Crystal & Space group & Case & Functional & Density of electronic states g(E) within roughly 0.4 eV on either side of the Fermi level [states/eV per atom] \\
\hline
scandium telluride Sc$_{5}$Te$_{3}$ & P6$_{3}$/mcm & $\mathrm{Zr_{Sc}}$ center (8-fold site), x_Zr = 10% & DFT (PBEsol) & 0.821 \\